First-principles data

formula & case & theory & remark & heat of reaction at 298 K (ΔH) [eV] \\
\hline
reaction of MoI$_{4}$ gas with 2 HCHO gas to form solid molybdenum, 2 CO(g) and 4 HI(g) & - & ωB97M(2) with measured sublimation enthalpies & the same calculation in ωB97M-V missed its lab check & 0.37 \\
reaction CoH(PF3)4(g) + AlI3(g) → CoAl(s) + 4 PF3(g) + 1/2 H2(g) + 3/2 I2(g) & - & ωB97M-V with measured sublimation enthalpies and rev-vdW-DF2's formation energy of the solid & this method missed its lab check & 2.67 \\
reaction Ru(CH2CHCHCH2)(PhEt)(g) + 16 CH3CH2OH(g) → Ru(s) + 16 CH3CHO(g) + 12 CH4(g) & PhEt: ethylbenzene & ωB97M-V with measured sublimation enthalpies & this method missed its lab check & -0.29 \\
reaction 1/2 [RhCl(PF3)2]2(g) + 1/2 H2O(g) → Rh(s) + 2 PF3(g) + 1/4 O2(g) + HCl(g) & - & CCSD(T) with measured sublimation enthalpies & - & 2.20 \\
the reaction Ir(C2H4)2Cp(g) + 5/4 (CH3)3CNH2(g) → Ir(s) + 51/8 C2H4(g) + 5/4 HCN(g) & - & CCSD(T) with measured sublimation enthalpies & - & 4.51 \\
reaction Ni(tmeda)Cl2(g) + H2(g) → Ni(s) + tmeda(g) + 2 HCl(g) & tmeda: tetramethylethylenediamine & ωB97M(2) with measured sublimation enthalpies & the same calculation in ωB97M-V missed its lab check & 1.45 \\
reaction 3 MoOCl4(g) + SiCl4(g) + 11 H2(g) → Mo3Si(s) + 16 HCl(g) + 3 H2O(g) & - & CCSD(T) with measured sublimation enthalpies and rev-vdW-DF2's formation energy of the solid & - & -1.07 \\
reaction 5 Al(C2H5)3(g) + TiBr4(g) → TiAl(s) + 4 Al(C2H5)2Br(g) + 7/2 C2H4(g) + 7/2 C2H6(g) & - & ωB97M(2) with measured sublimation enthalpies and rev-vdW-DF2's formation energy of the solid & the same calculation in ωB97M-V missed its lab check & -0.89 \\
reaction Mo((CH3)3CN)2(N(CH3)2)2(g) + 2 SiH3CH3(g) → MoSi2(s) + 2 CH3C(CH2)CH3(g) + 2 CH3NCH2(g) + 2 HCN(g) + 7 H2(g) & - & ωB97M-V with measured sublimation enthalpies and rev-vdW-DF2's formation energy of the solid & this method missed its lab check & 4.02 \\
reaction Ti(N(CH3)2)4(g) + 3 Al(CH3)3(g) + 5/2 H2(g) → Al3Ti(s) + 4 CH3NCH2(g) + 9 CH4(g) & - & CCSD(T) with measured sublimation enthalpies and rev-vdW-DF2's formation energy of the solid & - & -0.89 \\
reaction 3 Rh(acac)3(g) + 4 SiH3N(CH3)2(g) → Rh3Si4(s) + 4 CH3NCH2(g) + 9 CH3CCH(g) + 63/8 CH2CO(g) + 9/4 CO2(g) + 8 H2(g) + 45/8 H2O(g) & acac: acetylacetonate & ωB97M-V with measured sublimation enthalpies and rev-vdW-DF2's formation energy of the solid & this method missed its lab check & 23.53 \\
NbSi$_{2}$(s) formation via NbCl$_{5}$(g) + 13/2 SiH$_{2}$I$_{2}$(g) → NbSi$_{2}$(s) + 5/4 SiCl$_{4}$(g) + 13/4 SiI$_{4}$(g) + 13/2 H$_{2}$(g) & - & ωB97M-V with measured sublimation enthalpies and rev-vdW-DF2's formation energy of the solid & this method missed its lab check & -3.61 \\
reaction Co(Me-amd)2(g) + SiH3CH3(g) → CoSi(s) + HMe-amd(g) + CH3NCNCH3(g) + C2H4(g) + 2 H2(g) & HMe-amd: N,N'-dimethylacetamidine, Me-amd: N,N'-dimethylacetamidinate & ωB97M(2) with measured sublimation enthalpies and rev-vdW-DF2's formation energy of the solid & the same calculation in ωB97M-V missed its lab check & 0.26 \\
reaction Ni(dmap)2(g) + 3 SiH2I2(g) → NiSi2(s) + CH3N(CH3)CH2C(CH3)O(g) + CH3CHCH2(g) + CH3NCH2(g) + SiI2(g) + H2(g) + H2O(g) + 4 HI(g) & dmap: 1-dimethylamino-2-propoxide & CCSD(T) with measured sublimation enthalpies and rev-vdW-DF2's formation energy of the solid & - & 4.21 \\
reaction Ni(acac)2(g) + SiH2Cl2(g) → NiSi(s) + 3 C2H2(g) + 4 CO(g) + 4 H2(g) + 2 HCl(g) & acac: acetylacetonate & ωB97M-V with measured sublimation enthalpies and rev-vdW-DF2's formation energy of the solid & this method missed its lab check & 10.93 \\
the reaction Co(acac)3(g) + 2 SiH3N(CH3)2(g) → CoSi2(s) + 2 HN(CH3)2(g) + 2 CH3CCH(g) + 3 CH2CO(g) + 3 CO(g) + 11/2 H2(g) & acac: acetylacetonate & ωB97M-V with measured sublimation enthalpies and rev-vdW-DF2's formation energy of the solid & this method missed its lab check & 9.81 \\
the reaction 2 RhH(PF3)4(g) + 9 Al(CH3)3(g) + 7/2 H2(g) → Rh2Al9(s) + 8 PF3(g) + 18 CH3(g) + 9 CH4(g) & - & CCSD(T) with measured sublimation enthalpies and rev-vdW-DF2's formation energy of the solid & - & 23.45 \\